Simulation summary

The (101) surface of Ag2Se (P212121) was studied in RPBE (remark: relaxed again to a volume 10% larger than its try's), where its adsorption energy of OH calculated with the RPBE functional equals 1.43 eV. Within RPBE, Ca1 Y1 Zn10 (001) (No. 47) (remark: relaxed again to a volume 8% larger than its try's) is found to have an adsorption energy of OH calculated with the RPBE functional of -1.76 eV, a RPBE adsorption energy of Cl of -2.43 eV and a RPBE adsorption energy of Cl relative to that of OH of -0.665 eV. Ir3 Zn8 (No. 12) was studied in RPBE, where its adsorption energy of OH calculated with the RPBE functional equals -0.37 eV, its RPBE adsorption energy of Cl equals -1.05 eV and its RPBE adsorption energy of Cl relative to that of OH equals -0.687 eV. Within RPBE, Fe4 Ni5 (301) (No. 139) is found to have an adsorption energy of OH calculated with the RPBE functional of -0.45 eV, a RPBE adsorption energy of Cl of -1.23 eV and a RPBE adsorption energy of Cl relative to that of OH of -0.778 eV. Within RPBE, As1 Pd1 Se1 (100) (No. 198) (slab: large) is found to have an adsorption energy of OH calculated with the RPBE functional of 0.37 eV. Pb1 Pt1 Te1 (100) (No. 198) (slab: large) was studied in RPBE, where its adsorption energy of OH calculated with the RPBE functional equals 0.35 eV, its adsorption energy of OOH calculated with the RPBE functional equals 3.94 eV and its DFT-RPBE adsorption energy of OH relative to that of OOH equals -3.598 eV. The (110) surface of BaPdGe (P213) was studied in RPBE, where its adsorption energy of OH calculated with the RPBE functional equals -1.23 eV. AlB2-type niobium diboride (10-11) was studied in RPBE, where its adsorption energy of OH calculated with the RPBE functional equals -0.35 eV, its adsorption energy of OOH calculated with the RPBE functional equals 3.06 eV and its DFT-RPBE adsorption energy of OH relative to that of OOH equals -3.404 eV. Within RPBE, Au3 Pd1 (112) (No. 139) (slab: large) is found to have an adsorption energy of OH calculated with the RPBE functional of 1.33 eV, an adsorption energy of OOH calculated with the RPBE functional of 4.32 eV and a DFT-RPBE adsorption energy of OH relative to that of OOH of -2.993 eV. In9 Mg11 Rh4 (110) (No. 65) was studied in RPBE (remark: relaxed again to a c axis 19% longer than its try's), where its adsorption energy of OH calculated with the RPBE functional equals -1.52 eV, its RPBE adsorption energy of Cl equals -1.97 eV and its RPBE adsorption energy of Cl relative to that of OH equals -0.447 eV. Ir1 O4 Rb4 (20-1) (No. 12) was studied in RPBE (remark: relaxed again to a c axis 7% longer than its try's), where its adsorption energy of OH calculated with the RPBE functional equals -0.49 eV, its adsorption energy of OOH calculated with the RPBE functional equals 2.48 eV and its DFT-RPBE adsorption energy of OH relative to that of OOH equals -2.973 eV. D8m pentatungsten trisilicide (110) (slab: large) was studied in RPBE, where its adsorption energy of OH calculated with the RPBE functional equals -1.044 eV. Within RPBE, the (001) surface of YIr4B4 (P42/nmc) is found to have an adsorption energy of OH calculated with the RPBE functional of -1.26 eV. The (131) surface of TiAlSi (Cmcm) (slab: large) was studied in RPBE, where its adsorption energy of OH calculated with the RPBE functional equals -1.254 eV. Within RPBE, Hf1 In2 Mg1 (111) (No. 123) is found to have an adsorption energy of OH calculated with the RPBE functional of -1.38 eV, a RPBE adsorption energy of Cl of -1.73 eV and a RPBE adsorption energy of Cl relative to that of OH of -0.348 eV. In1 Pd8 Sb2 (100) (No. 12) was studied in RPBE, where its adsorption energy of OH calculated with the RPBE functional equals 0.64 eV, its adsorption energy of OOH calculated with the RPBE functional equals 3.98 eV and its DFT-RPBE adsorption energy of OH relative to that of OOH equals -3.335 eV.